Simulation summary

We ran r2SCAN on Rh4CuNi3Al4 (Amm2) and found that its average distance between Ni and its 10 nearest neighbours is 2.740 Å.

We ran PBEsol on Ni5CoZrSi6 (Cmm2) and found that its average distance between Ni and its 10 nearest neighbours is 2.428 Å.